Calculated properties

crystal	system	method	remark	result
gaseous TaCl2(OH)	name: dichloro(hydroxo)tantalum	B2GP-PLYP-D3(BJ)//ωB97X-D3(BJ)	a ground state's spin is unsure	singlet-to-triplet electronic energy change 0.09 eV
polar orthorhombic (space group No. 29) Hf₀.₅Zr₀.₅O₂ co-substituted with Y (6.25% of cation sites) and Ge (3.12% of cation sites) plus compensating O-site vacancies (1.56% of O sites)	stress-free, single Zr₁₅Hf₁₄Y₂GeO₆₃ special quasirandom structure, collective polarization reversal through the nonpolar tetragonal intermediate	HSE06 on r2SCAN+rVV10 geometries	not checked against measurements	polarisation switching barrier 41.4 meV per formula unit
gaseous MoO2Cl2⁺	doublet, cation of: dichlorodioxomolybdenum	ωB97X-D3(BJ)	-	O–Mo–O valence angle 101 deg
amorphous InGaZnO₄ (a-InGaZnO₄)	In atom (bonded to 5 O; to 6 O without the defect; 2.24 Å from the defect) at an O vacancy (charge 0; the missing O was bonded to 3 In and 1 Ga; nearest metals In at 1.8 Å, In at 2.0 Å, In at 2.2 Å, Ga at 2.4 Å and Ga at 3.3 Å)	r²SCAN	such values missed their lab check, which had only other elements; a learned potential made the glass	¹¹⁵In nuclear quadrupole coupling constant (C_Q) 104 MHz; η_Q 0.56